Relaxed structures from a DFT study of CH3OH adsorbed on Ru(0001) precovered with 1.9 (MeCp) per nm²

They can include metastable forms and reference structures, such as a clean host or a free molecule. Learned potentials proposed many of the starting structures, and made any amorphous part.

A slab (C19H25ORu100), relaxed in rev-vdW-DF2 with the first 50 atoms held:
145
Lattice="13.5531 0 0 -6.7765 11.7373 0 0 0 22.5" pbc="T T F"
Ru 0 1.565 6
Ru 2.711 1.565 6
Ru 5.421 1.565 6
Ru 8.132 1.565 6
Ru 10.842 1.565 6
Ru -1.355 3.912 6
Ru 1.355 3.912 6
Ru 4.066 3.912 6
Ru 6.777 3.912 6
Ru 9.487 3.912 6
Ru -2.711 6.26 6
Ru 0 6.26 6
Ru 2.711 6.26 6
Ru 5.421 6.26 6
Ru 8.132 6.26 6
Ru -4.066 8.607 6
Ru -1.355 8.607 6
Ru 1.355 8.607 6
Ru 4.066 8.607 6
Ru 6.776 8.607 6
Ru -5.421 10.955 6
Ru -2.711 10.955 6
Ru 0 10.955 6
Ru 2.711 10.955 6
Ru 5.421 10.955 6
Ru 1.355 0.782 8.138
Ru 4.066 0.782 8.138
Ru 6.777 0.782 8.138
Ru 9.487 0.782 8.138
Ru 12.198 0.782 8.138
Ru 0 3.13 8.138
Ru 2.711 3.13 8.138
Ru 5.421 3.13 8.138
Ru 8.132 3.13 8.138
Ru 10.843 3.13 8.138
Ru -1.355 5.477 8.138
Ru 1.355 5.477 8.138
Ru 4.066 5.477 8.138
Ru 6.777 5.477 8.138
Ru 9.487 5.477 8.138
Ru -2.711 7.825 8.138
Ru 0 7.825 8.138
Ru 2.711 7.825 8.138
Ru 5.421 7.825 8.138
Ru 8.132 7.825 8.138
Ru -4.066 10.172 8.138
Ru -1.355 10.172 8.138
Ru 1.355 10.172 8.138
Ru 4.066 10.172 8.138
Ru 6.777 10.172 8.138
Ru 0.004 1.568 10.278
Ru 2.709 1.57 10.273
Ru 5.418 1.576 10.284
Ru 8.131 1.563 10.267
Ru 10.848 1.558 10.284
Ru -1.353 3.914 10.273
Ru 1.347 3.913 10.252
Ru 4.066 3.908 10.26
Ru 6.783 3.916 10.257
Ru 9.491 3.92 10.27
Ru -2.71 6.262 10.261
Ru -0.002 6.261 10.279
Ru 2.714 6.253 10.287
Ru 5.424 6.259 10.278
Ru 8.132 6.269 10.276
Ru -4.073 8.611 10.26
Ru -1.362 8.602 10.267
Ru 1.352 8.613 10.286
Ru 4.066 8.616 10.263
Ru 6.775 8.614 10.291
Ru -5.419 10.959 10.29
Ru -2.716 10.954 10.279
Ru -0.005 10.957 10.272
Ru 2.708 10.95 10.257
Ru 5.425 10.959 10.272
Ru 4.064 0.735 12.324
Ru 1.348 0.791 12.331
Ru 6.744 0.778 12.324
Ru 12.244 0.815 12.339
Ru -0.005 3.103 12.331
Ru 8.135 3.127 12.316
Ru 10.864 3.119 12.315
Ru 1.333 5.478 12.322
Ru 6.802 5.484 12.334
Ru 0.029 7.817 12.319
Ru 2.697 7.804 12.318
Ru 5.441 7.82 12.324
Ru 8.094 7.837 12.341
Ru -4.053 10.198 12.328
Ru -1.374 10.183 12.324
Ru 9.476 0.804 12.351
Ru 2.7 3.123 12.428
Ru 5.436 3.116 12.393
Ru -1.341 5.475 12.436
Ru 4.066 5.492 12.354
Ru 9.486 5.452 12.368
Ru -2.704 7.844 12.399
Ru 4.054 10.15 12.372
Ru 1.345 10.169 12.429
Ru 6.798 10.177 12.376
C 5.206 4.404 14.44
C 3.824 11.508 14.42
C 9.362 0.549 14.48
C 3.42 2.878 14.535
C 4.895 2.993 14.509
C 2.875 4.208 14.495
C -2.174 5.151 14.532
C 3.973 5.197 14.484
C 9.941 5.486 14.48
C -1.42 6.372 14.529
C -3.687 6.941 14.451
C -2.357 7.524 14.527
C 2.057 9.964 14.541
C 3.53 10.094 14.496
C 1.497 11.289 14.495
H 6.949 9.037 14.611
H 11.564 0.192 14.728
O 6.7 9.989 14.701
H 6.164 4.822 14.771
H 8.974 7.484 14.779
H -1.799 4.212 14.942
H 1.883 4.46 14.878
H 0.501 11.534 14.875
H 2.907 2.026 14.983
H 5.543 2.265 15.001
H 8.372 2.392 15.046
H 9.196 4.89 15.011
H -0.416 6.46 14.95
H 1.555 9.117 15.01
H 4.199 9.393 14.992
H 2.974 7.006 15.125
H -1.089 9.185 15.098
H 10.149 2.443 15.154
H 4.754 7.097 15.151
H -2.824 9.516 15.236
H -4.874 10.545 15.164
C 9.268 1.802 15.313
C 3.893 6.434 15.342
C -2.06 8.738 15.373
C -5.902 10.669 15.545
H -6.159 11.736 15.505
H 9.21 1.556 16.391
H 3.889 6.171 16.417
H -2.022 8.463 16.445
H 7.567 10.295 16.578

A slab (C19H25ORu100), relaxed in rev-vdW-DF2 with the first 50 atoms held:
145
Lattice="13.5531 0 0 -6.7765 11.7373 0 0 0 22.5" pbc="T T F"
Ru 0 1.565 6
Ru 2.711 1.565 6
Ru 5.421 1.565 6
Ru 8.132 1.565 6
Ru 10.842 1.565 6
Ru -1.355 3.912 6
Ru 1.355 3.912 6
Ru 4.066 3.912 6
Ru 6.777 3.912 6
Ru 9.487 3.912 6
Ru -2.711 6.26 6
Ru 0 6.26 6
Ru 2.711 6.26 6
Ru 5.421 6.26 6
Ru 8.132 6.26 6
Ru -4.066 8.607 6
Ru -1.355 8.607 6
Ru 1.355 8.607 6
Ru 4.066 8.607 6
Ru 6.776 8.607 6
Ru -5.421 10.955 6
Ru -2.711 10.955 6
Ru 0 10.955 6
Ru 2.711 10.955 6
Ru 5.421 10.955 6
Ru 1.355 0.782 8.138
Ru 4.066 0.782 8.138
Ru 6.777 0.782 8.138
Ru 9.487 0.782 8.138
Ru 12.198 0.782 8.138
Ru 0 3.13 8.138
Ru 2.711 3.13 8.138
Ru 5.421 3.13 8.138
Ru 8.132 3.13 8.138
Ru 10.843 3.13 8.138
Ru -1.355 5.477 8.138
Ru 1.355 5.477 8.138
Ru 4.066 5.477 8.138
Ru 6.777 5.477 8.138
Ru 9.487 5.477 8.138
Ru -2.711 7.825 8.138
Ru 0 7.825 8.138
Ru 2.711 7.825 8.138
Ru 5.421 7.825 8.138
Ru 8.132 7.825 8.138
Ru -4.066 10.172 8.138
Ru -1.355 10.172 8.138
Ru 1.355 10.172 8.138
Ru 4.066 10.172 8.138
Ru 6.777 10.172 8.138
Ru 10.844 1.566 10.242
Ru -4.065 8.608 10.249
Ru 0.005 1.567 10.276
Ru 2.71 1.565 10.267
Ru 5.418 1.57 10.276
Ru 8.133 1.569 10.261
Ru -1.361 3.921 10.269
Ru 1.366 3.919 10.258
Ru 4.06 3.904 10.271
Ru 6.777 3.91 10.287
Ru 9.479 3.912 10.271
Ru -2.717 6.265 10.286
Ru -0.003 6.267 10.268
Ru 2.7 6.255 10.266
Ru 5.422 6.263 10.287
Ru 8.124 6.26 10.266
Ru -1.354 8.616 10.265
Ru 1.349 8.605 10.272
Ru 4.061 8.615 10.272
Ru 6.78 8.614 10.265
Ru -5.42 10.949 10.28
Ru 5.418 10.948 10.277
Ru -2.71 10.953 10.279
Ru 0.004 10.957 10.286
Ru 2.702 10.954 10.287
Ru 1.357 0.773 12.315
Ru 4.11 0.789 12.324
Ru 6.74 0.793 12.325
Ru 12.193 0.779 12.309
Ru 0.002 3.124 12.334
Ru 5.41 3.131 12.331
Ru -1.384 5.526 12.326
Ru 4.095 5.495 12.315
Ru 6.744 5.48 12.323
Ru 9.496 5.508 12.319
Ru -2.674 7.815 12.334
Ru -0.018 7.833 12.328
Ru 2.72 7.818 12.32
Ru 5.389 7.811 12.326
Ru 4.056 10.149 12.319
Ru -1.347 10.18 12.323
Ru 9.486 0.78 12.365
Ru 10.826 3.146 12.356
Ru 1.377 5.491 12.388
Ru 8.122 7.829 12.375
Ru 1.345 10.142 12.378
Ru -4.044 10.187 12.394
Ru 2.721 3.122 12.462
Ru 8.11 3.152 12.454
Ru 6.737 10.195 12.459
C 10.449 1.671 14.415
C 0.321 4.54 14.424
C 9.115 1.115 14.478
C 8.183 2.258 14.547
C 1.783 2.708 14.525
C 0.357 3.085 14.454
C 10.375 3.127 14.469
C 1.672 5.056 14.507
C 7.95 8.367 14.478
C -4.323 9.079 14.455
C -4.563 10.504 14.487
C -6.033 10.691 14.519
C 8.938 3.477 14.57
C 2.592 3.896 14.594
H 1.817 8.962 14.579
C 6.887 9.396 14.563
H 11.338 1.105 14.717
H -0.558 5.127 14.716
O 1.445 9.865 14.726
H -3.39 8.618 14.791
H 8.908 0.148 14.934
H 2.114 1.754 14.944
H 9.069 5.61 14.915
H 7.181 2.172 14.973
H -0.411 2.502 14.969
H 11.121 3.716 15.01
H 1.906 5.995 15.014
H 7.841 7.439 15.046
H 5.13 8.187 14.989
H -3.871 11.205 14.957
H -6.496 11.576 14.965
H 4.479 4.853 15.081
H -0.448 9.026 15.106
H 7.438 4.928 15.164
H 4.884 9.932 15.209
H 4.484 3.084 15.263
C 8.514 4.728 15.287
C 5.618 9.119 15.325
C 3.869 3.987 15.388
C 0.249 9.77 15.529
H -0.232 10.757 15.498
H 8.736 4.633 16.368
H 5.851 9.005 16.402
H 3.629 4.104 16.463
H 0.518 9.51 16.564

A slab (C19H25ORu100), relaxed in rev-vdW-DF2 with the first 50 atoms held:
145
Lattice="13.5531 0 0 -6.7765 11.7373 0 0 0 22.5" pbc="T T F"
Ru 0 1.565 6
Ru 2.711 1.565 6
Ru 5.421 1.565 6
Ru 8.132 1.565 6
Ru 10.842 1.565 6
Ru -1.355 3.912 6
Ru 1.355 3.912 6
Ru 4.066 3.912 6
Ru 6.777 3.912 6
Ru 9.487 3.912 6
Ru -2.711 6.26 6
Ru 0 6.26 6
Ru 2.711 6.26 6
Ru 5.421 6.26 6
Ru 8.132 6.26 6
Ru -4.066 8.607 6
Ru -1.355 8.607 6
Ru 1.355 8.607 6
Ru 4.066 8.607 6
Ru 6.776 8.607 6
Ru -5.421 10.955 6
Ru -2.711 10.955 6
Ru 0 10.955 6
Ru 2.711 10.955 6
Ru 5.421 10.955 6
Ru 1.355 0.782 8.138
Ru 4.066 0.782 8.138
Ru 6.777 0.782 8.138
Ru 9.487 0.782 8.138
Ru 12.198 0.782 8.138
Ru 0 3.13 8.138
Ru 2.711 3.13 8.138
Ru 5.421 3.13 8.138
Ru 8.132 3.13 8.138
Ru 10.843 3.13 8.138
Ru -1.355 5.477 8.138
Ru 1.355 5.477 8.138
Ru 4.066 5.477 8.138
Ru 6.777 5.477 8.138
Ru 9.487 5.477 8.138
Ru -2.711 7.825 8.138
Ru 0 7.825 8.138
Ru 2.711 7.825 8.138
Ru 5.421 7.825 8.138
Ru 8.132 7.825 8.138
Ru -4.066 10.172 8.138
Ru -1.355 10.172 8.138
Ru 1.355 10.172 8.138
Ru 4.066 10.172 8.138
Ru 6.777 10.172 8.138
Ru 0 1.567 10.262
Ru 2.71 1.561 10.274
Ru 5.42 1.571 10.269
Ru 8.138 1.563 10.271
Ru 10.835 1.568 10.261
Ru -1.354 3.912 10.279
Ru 1.358 3.909 10.284
Ru 4.065 3.91 10.259
Ru 6.776 3.916 10.273
Ru 9.495 3.91 10.28
Ru -2.712 6.25 10.256
Ru -0.006 6.26 10.284
Ru 2.716 6.254 10.267
Ru 5.426 6.262 10.259
Ru 8.136 6.262 10.284
Ru -4.06 8.606 10.272
Ru -1.361 8.612 10.257
Ru 1.346 8.611 10.28
Ru 4.07 8.607 10.277
Ru 6.779 8.606 10.29
Ru -5.423 10.954 10.285
Ru -2.705 10.95 10.286
Ru 0.004 10.959 10.261
Ru 2.712 10.953 10.277
Ru 5.418 10.95 10.275
Ru 1.374 0.777 12.326
Ru 4.053 0.758 12.323
Ru 6.776 0.783 12.319
Ru 12.216 0.786 12.328
Ru 8.124 3.139 12.311
Ru 0.012 3.161 12.33
Ru -1.355 5.458 12.335
Ru 1.335 5.467 12.318
Ru 6.821 5.501 12.342
Ru 9.458 5.478 12.328
Ru 2.734 7.842 12.325
Ru 5.412 7.831 12.331
Ru 8.124 7.796 12.329
Ru 4.044 10.112 12.333
Ru -4.088 10.205 12.322
Ru 1.367 10.194 12.329
Ru 9.464 0.804 12.405
Ru 2.705 3.114 12.439
Ru 5.434 3.111 12.374
Ru 10.843 3.144 12.441
Ru 4.051 5.496 12.367
Ru -2.731 7.829 12.392
Ru 0.021 7.82 12.351
Ru 6.798 10.149 12.375
Ru -1.352 10.185 12.435
C 10.785 0.368 14.448
C 5.138 4.512 14.43
C -1.405 7.363 14.427
C 12.075 1.04 14.451
C 9.73 1.355 14.524
C 11.792 2.477 14.499
C 3.607 2.746 14.523
C 5.055 3.058 14.505
C 2.857 3.97 14.541
C 3.81 5.098 14.485
C -0.113 8.049 14.482
C -2.487 8.322 14.504
H 5.852 9.267 14.54
C -0.436 9.489 14.497
C -1.864 9.665 14.542
C 10.371 2.696 14.59
H 6.037 5.06 14.738
H -1.508 6.32 14.749
O 6.542 9.963 14.692
H 3.881 11.063 14.755
H 12.956 0.596 14.916
H 3.232 1.805 14.932
H -1.029 3.206 14.859
H 0.274 10.227 14.881
H 8.788 1.153 15.039
H 1.86 4.059 14.974
H 3.621 6.046 14.99
H -3.421 8.096 15.019
H -2.349 10.523 15.01
H 5.998 1.188 15.065
H 8.754 4.067 15.086
H 1.139 6.42 15.142
H 1.975 7.992 15.057
H 7.909 8.419 15.093
H 7.042 2.62 15.227
C 6.013 2.256 15.349
H 10.377 4.732 15.321
C 1.019 7.502 15.313
C 9.777 3.814 15.409
H -5.1 10.1 15.413
C 7.606 9.406 15.487
H 5.746 2.331 16.422
H 0.828 7.66 16.392
H 9.741 3.523 16.476
H 7.278 9.315 16.534

A slab (C19H25ORu100), relaxed in rev-vdW-DF2 with the first 50 atoms held:
145
Lattice="13.5531 0 0 -6.7765 11.7373 0 0 0 22.5" pbc="T T F"
Ru 0 1.565 6
Ru 2.711 1.565 6
Ru 5.421 1.565 6
Ru 8.132 1.565 6
Ru 10.842 1.565 6
Ru -1.355 3.912 6
Ru 1.355 3.912 6
Ru 4.066 3.912 6
Ru 6.777 3.912 6
Ru 9.487 3.912 6
Ru -2.711 6.26 6
Ru 0 6.26 6
Ru 2.711 6.26 6
Ru 5.421 6.26 6
Ru 8.132 6.26 6
Ru -4.066 8.607 6
Ru -1.355 8.607 6
Ru 1.355 8.607 6
Ru 4.066 8.607 6
Ru 6.776 8.607 6
Ru -5.421 10.955 6
Ru -2.711 10.955 6
Ru 0 10.955 6
Ru 2.711 10.955 6
Ru 5.421 10.955 6
Ru 1.355 0.782 8.138
Ru 4.066 0.782 8.138
Ru 6.777 0.782 8.138
Ru 9.487 0.782 8.138
Ru 12.198 0.782 8.138
Ru 0 3.13 8.138
Ru 2.711 3.13 8.138
Ru 5.421 3.13 8.138
Ru 8.132 3.13 8.138
Ru 10.843 3.13 8.138
Ru -1.355 5.477 8.138
Ru 1.355 5.477 8.138
Ru 4.066 5.477 8.138
Ru 6.777 5.477 8.138
Ru 9.487 5.477 8.138
Ru -2.711 7.825 8.138
Ru 0 7.825 8.138
Ru 2.711 7.825 8.138
Ru 5.421 7.825 8.138
Ru 8.132 7.825 8.138
Ru -4.066 10.172 8.138
Ru -1.355 10.172 8.138
Ru 1.355 10.172 8.138
Ru 4.066 10.172 8.138
Ru 6.777 10.172 8.138
Ru 0.006 1.567 10.277
Ru 2.708 1.568 10.27
Ru 5.415 1.578 10.287
Ru 8.13 1.563 10.266
Ru 10.849 1.559 10.279
Ru -1.351 3.917 10.274
Ru 1.349 3.912 10.256
Ru 4.066 3.907 10.261
Ru 6.779 3.916 10.259
Ru 9.492 3.916 10.271
Ru -2.71 6.259 10.264
Ru -0.005 6.256 10.285
Ru 2.714 6.254 10.286
Ru 5.429 6.263 10.271
Ru 8.134 6.268 10.278
Ru -4.075 8.612 10.257
Ru -1.358 8.605 10.267
Ru 1.352 8.615 10.282
Ru 4.066 8.614 10.261
Ru 6.774 8.614 10.287
Ru 2.706 10.948 10.261
Ru -5.417 10.959 10.289
Ru -2.714 10.953 10.278
Ru -0.001 10.954 10.277
Ru 5.427 10.959 10.273
Ru 4.059 0.735 12.326
Ru 1.346 0.793 12.332
Ru 6.746 0.777 12.321
Ru 9.473 0.799 12.341
Ru 12.246 0.81 12.333
Ru 0.002 3.105 12.326
Ru 8.131 3.127 12.316
Ru 10.856 3.114 12.315
Ru 1.335 5.48 12.321
Ru 6.798 5.493 12.337
Ru 0.022 7.825 12.316
Ru 2.704 7.806 12.313
Ru 5.44 7.822 12.323
Ru 8.091 7.837 12.336
Ru -4.046 10.2 12.328
Ru -1.373 10.184 12.327
Ru 2.7 3.123 12.443
Ru 5.434 3.116 12.38
Ru 9.485 5.449 12.364
Ru 4.063 5.497 12.359
Ru -2.702 7.841 12.384
Ru 4.057 10.15 12.376
Ru 6.804 10.177 12.374
Ru -1.349 5.471 12.457
Ru 1.35 10.168 12.459
C 5.115 4.59 14.412
C -3.674 6.991 14.445
C 3.856 11.457 14.427
C 9.384 0.474 14.46
C 3.543 2.853 14.527
C 5.003 3.134 14.502
C 2.824 4.095 14.533
C 3.799 5.2 14.48
C 9.908 5.532 14.482
C -2.324 7.502 14.506
C 3.562 10.044 14.506
C 1.527 11.215 14.532
C -2.224 5.134 14.589
C -1.429 6.326 14.57
H 6.837 8.998 14.589
C 2.088 9.893 14.593
H 11.599 0.143 14.72
H 6.023 5.118 14.73
O 6.742 9.976 14.698
H 9.003 7.567 14.754
H 11.188 2.983 14.893
H 1.821 4.214 14.947
H 0.539 11.448 14.931
H 9.306 1.435 14.975
H 3.154 1.929 14.96
H 9.136 4.968 15.014
H 3.626 6.157 14.979
H -0.427 6.376 15
H -2.074 8.456 14.975
H 4.238 9.339 14.993
H 1.82 7.787 15.059
H -4.749 10.194 15.089
H 5.798 1.268 15.231
H 6.985 2.598 15.196
H -0.759 3.663 15.223
C -1.837 3.867 15.3
H 0.375 8.791 15.316
C 5.93 2.349 15.395
C 1.472 8.778 15.397
C -5.73 10.485 15.506
H -5.807 11.58 15.475
H -2.109 3.947 16.371
H 5.717 2.562 16.461
H 1.744 8.889 16.464
H -5.838 10.123 16.54
